Crystal  Case  Theory  Remark  Result
CN* dissociation to C* and N* on the Ir(111) surface in the presence of preadsorbed nitrogen (5.8 atoms/nm²)  surface cell area 1.03 nm²  optB88-vdW//rev-vdW-DF2  not checked against measurements  reaction energy (each species adsorbed separately) 1.36 eV
dimer-reconstructed Si(100)-(2×1) surface with each dimer atom capped by one Cl  etch step Cl(g) → Cl (on its neighbour Si), with the surface's Si-Si parted (the first reaction of Cl• near the C-Si back bond of (*Si)2CCl2; once the site has reacted with 1 Cl2; C in place of the reacting Si atom), 1.18 nm² surface cell  r2SCAN+rVV10  not checked against measurements; includes the strain of a crowded layer; the path was followed in a higher electronic state; without the halogen atom's spin-orbit coupling  reaction energy (from the separated reactants to the product) -1.65 eV
the reaction AlBr2* → AlBr* + Br* on Al-terminated D023-ZrAl3(110)  -  rev-vdW-DF2  this method puts whole depositions too far uphill  reaction energy (each species adsorbed separately) 0.08 eV
reaction H2O* + O* → 2 OH* on Al/Rh-terminated RhAl(110) precovered with 8.9 O per nm²  surface cell area 1.01 nm²  optB88-vdW//rev-vdW-DF2  not checked against measurements; the surface itself rearranges; the layer rearranges into a higher form than its reference, and a lower one may exist; may include a further rebuilding of the surface  reaction energy (each species adsorbed separately) -0.19 eV
cyclo[C(CH2CH3)CH2CH2CH2CH]* → cyclo[C(CH2CH3)CH2CH2CHCH]* + H* on the Al-terminated (10-11) surface of Ni2Al3  -  rev-vdW-DF2  not checked against measurements  reaction energy (each species adsorbed separately) -0.09 eV
elementary step CH3C* + * → CH2C* + H* on NiAl(100) with Al termination  -  optB88-vdW//rev-vdW-DF2  not checked against measurements  reaction energy (each species adsorbed separately) 0.02 eV
SiBrCl3* dissociation to SiBrCl2* + Cl* over Si-terminated HfSi(210) (lattice constants b < c < a)  -  rev-vdW-DF2  not checked against measurements  reaction energy (each species adsorbed separately) -2.29 eV
reaction Ni(PF3)* → Ni* + PF3* on Ni/Si-terminated NiSi(010) (axes b < a < c)  -  r2SCAN+rVV10//rev-vdW-DF2  this method puts whole depositions too far uphill  reaction energy (each species adsorbed separately) 0.52 eV
RuAl(110) bearing 1.0 F per nm² on the terrace  etch step *RuF + *F → RuF2(g) (the Ru is an adatom, and takes F from the terrace), 1.00 nm² surface cell  rev-vdW-DF2//r2SCAN+rVV10  not checked against measurements; its electronic state is in doubt; r2SCAN+rVV10's magnetism here may be an artefact; the product is barely a minimum  reaction energy (to the adsorbed products, before desorption) 0.94 eV
amorphous Si2N2O surface bearing 1.7 NH2 groups, 3.4 OH groups and 3.4 NH groups per square nanometer  etch step (*NH)(*O)SiF2 + HCl(g) → (*NH)SiClF2 + *OH (HCl breaking the Si-O back bond; once the site has reacted with 1 HF), the Si atom with initial neighbours F 1.58 Å, F 1.60 Å, O 1.62 Å, N 1.68 Å, cleaving its 1.62 Å bond, 1.18 nm² slab cell  RPBE//r2SCAN+rVV10  not checked against measurements; one patch of a glass that a learned potential made; one site of one small amorphous model; the surface is metastable, as it has a lower form  reaction energy (from the separated reactants to the product, at the best site found) -0.29 eV
Rh(100): C2H2* → 2 CH*  -  RPBE//rev-vdW-DF2  not checked against measurements  reaction energy (each species adsorbed separately) -0.48 eV
reaction N2O* → N2* + O* on Ru(0001) precovered with 1.3 hfac per nm²  1.59 nm² cell, hfac: hexafluoroacetylacetonate  r2SCAN+rVV10//rev-vdW-DF2  not checked against measurements  reaction energy (each species adsorbed separately) -3.18 eV
SiH2Cl2* dissociation to SiHCl2* and H* on the Co/Si-terminated CoSi(100) surface at a preadsorbed CO coverage of 3.4 nm⁻²  surface cell area 1.17 nm²  RPBE//rev-vdW-DF2  not checked against measurements  reaction energy (each species adsorbed separately) 0.20 eV
surface reaction HCOOH_ads → COOH_ads + H_ads on Mo(110) with 5.3 × 10¹⁴ cm⁻² of preadsorbed I  surface cell area 1.12 nm²  optB88-vdW//rev-vdW-DF2  not checked against measurements  reaction energy (each species adsorbed separately) -0.51 eV
glassy La2Si2O7  reaction Si-O + H2 → Si-H + H-O of one molecule with one Si-O bond, at one 1.64 Å bond selected for low product energy, attacked Si coordinated by 4 O, leaving O by 1 Si and 2 La, its other bonds at 96° and 108° to the breaking bond  r2SCAN on r2SCAN+rVV10 geometries  the same calculation in r2SCAN+rVV10 missed its lab check on reaction energies; a learned potential made the glass; other bonds change too; the search is unsure in glasses with a metal  reaction energy (from the free gas and the empty glass, negative if favourable) 0.50 eV
glassy MgSiO3  reaction Mg-O + NH3 → Mg-NH2 + H-O of one molecule with one Mg-O bond, one site picked for a low TS, d(Mg–O) = 1.91 Å, CN(attacked Mg) = 5 O, CN(leaving O) = 1 Si + 2 Mg, angles to the bond at O = 88°, 170°  r2SCAN+rVV10  this method missed its lab check on reaction energies; a learned potential made the glass; other bonds change too; the search is unsure in glasses with a metal; the attacked bond doesn't fully break  reaction energy (from the free gas and the empty glass, negative if favourable) -0.32 eV
breakdown of surface-bound SiH3SiH2SiH2 to adsorbed SiH2SiH2 and SiH3 fragments on (010)-oriented ScSi (Sc/Si surface termination, unit cell edges c < a < b)  -  RPBE//rev-vdW-DF2  not checked against measurements; an adsorbate has partly split  reaction energy (each species adsorbed separately) -0.80 eV
Si0.5Ge0.5(100)-(2×1), with one F on each dimer atom  etch step (*Ge)GeF3 → *GeF + GeF2(g) (GeF2 leaving; once the site has reacted with 2 F2), 1.22 nm² surface cell  r2SCAN+rVV10  this method missed its lab check on desorption; one random arrangement of the alloy; other bonds change too  reaction energy (to the separated products) 1.56 eV; desorption energy of the gaseous product 0.73 eV
reaction Al(CH3CH(CH2)CH3)2(Cp)* → Al(CH3CH(CH2)CH3)2* + (Cp)* on Al/Cu-terminated θ-CuAl2(101)  -  optB88-vdW//rev-vdW-DF2  this method puts whole depositions too far uphill  reaction energy (each species adsorbed separately) -0.18 eV
elementary step MoO2I* + * → MoO2* + I* on Mo5Si3(110) with Si termination  -  RPBE//rev-vdW-DF2  this method puts whole depositions too far uphill  reaction energy (each species adsorbed separately) -0.18 eV
diamond(110):H  reaction Cl(g) + H* → HCl(g) (abstraction by a radical) at a surface C atom, 1.07 nm² surface cell  HSE06-D3(BJ)//r2SCAN+rVV10  not checked against measurements  reaction energy (from the separated reactants to the separated products) -0.28 eV
the reaction CH3N* → CH2N* + H* on Si/Ti-terminated Ti5Si3(0001)  -  rev-vdW-DF2  not checked against measurements; the program warned about an electronic state  reaction energy (each species adsorbed separately) -0.65 eV
HBr* → Br* + H*, Al3Sc(111), Al/Sc-terminated, 8.6 Br·nm⁻² pre-adsorbed  surface cell area 1.16 nm²  optB88-vdW//rev-vdW-DF2  not checked against measurements  reaction energy (each species adsorbed separately) -0.50 eV
amorphous Hf2Si2O5N2  reaction Hf-N + HCl → Hf-Cl + H-N of one molecule with one Hf-N bond, at one 2.06 Å bond picked for a low product, with the attacked Hf bonded to 5 O and 1 N, and the leaving N to 1 Si and 2 Hf at angles of 100° and 120° to the bond  r2SCAN+rVV10  this method missed its lab check on reaction energies; a learned potential made the glass; other bonds change too; the search is unsure in glasses with a metal; the molecule falls apart with no barrier; the attacked bond doesn't fully break; counted from a lower form of the glass  reaction energy (from the free gas and the empty glass, negative if favourable) -1.49 eV